compound	case	method	remark	polar cation–anion off-centring along the film normal in cation layer 8 [angstrom]
ferroelectric Pca2_1 HfO₂(001) film sandwiched between Mo(110) electrodes under short-circuit conditions	8 cation planes thick, bcc Mo strained to fit the film, abrupt single-domain model, polarization counted from cubic fluorite, with 1/2 O added and 1/2 H added for each outermost cation at its top interface, polarized toward the top interface, planes counted from the interface that the polarization points away from	r²SCAN+rVV10	not checked against measurements	0.29